* LuCdNO (Pmma): rev-vdW-DF2 volume 15.4 Å³ per atom
* CsCl-type AlNi, shear strain of +6.75% between the [001] and [110] directions: PET-OMAD-S (machine-learned potential) energy relative to the unstrained cell 19.05 meV/atom, shear stress 7.780 GPa
* AlLaSeS (Pm): AM05 energy of formation -1.35 eV per atom
* Na2CoSnI6 (R3): PBEsol net moment 0.24 μB per atom